First-principles data

[HSE12s] HfMoN2 (Pnma), (100) facet, 5.4 Å thin film: work function = 4.67 eV
[PET-OMat-S+D3(BJ) (machine-learned potential)] BaSrHgBi2 (Cmc21): Debye characteristic temperature from elastic data = 141.0 K
[HSE12] FeMoV2 (P4/mmm), neutral vanadium-on-iron antisite defect, supercell size: 32 atoms: DOS within ~0.4 eV of E_F = 0.321 states/eV per atom
[DFT-HSE06] CoNi3Pd4 (P3m1), (11-20) facet, 6.6 Å thin film: DOS within ~0.2 eV of E_F = 0.291 states/eV per atom, degree of spin polarisation around E_F = -40.74 %, largest atomic spin magnetic moment = 2.284 μ_B
[PBEsol+DMFT] inverse trirutile Cr2O6W (remark: not the ground state): largest screened d-shell local moment in the paramagnetic phase = 2.907 μ_B, highest instantaneous on-site magnetic moment of the d electrons = 3.059 μ_B
[DFT-PBEsol] Pb2SSe (P4mm), chlorine-for-sulfur substitution, 1 in every 8 substituted (remark: doubtful): energy of substitution = -0.67 eV
[BEEF-vdW] PbCdSn2Se4 (P2/m), neutral Cd-on-Sn antisite (site 2 of 2), 32-atom cell, from the pure elements (remark: doubtful: it includes the strain energy of another functional's geometry): formation enthalpy = -0.23 eV
[DFT-PBEsol] PdPtScZr (F-43m): DOS within ~0.2 eV of E_F = 0.853 states/eV per atom, mean carrier speed at the Fermi energy = 4.572 10⁵ m/s, G_VRH = 34.02 GPa, Hill-averaged Young's modulus = 95.04 GPa, elastic constant C11 = 182.1 GPa, elastic constant C12 = 139.4 GPa
[r2SCAN+SOC] S2Se2SnW, two-dimensional crystal (remark: doubtful): work function = 5.84 eV
[DFT-PBEsol] CeCsS2 (R-3m): magnetic moment per atom = 0.25 Bohr magnetons per atom
[DFT-r2SCAN] Ga2LuNi (Cmcm): bulk modulus K = 112 GPa
[DFT (LDA)] C6Si5Ti (R3), neutral carbon-on-silicon antisite defect (site 1 of 3), 48-atom cell, μ_i = μ_i(pure element) (remark: doubtful: it includes the strain energy of another functional's geometry): formation enthalpy = 4.20 eV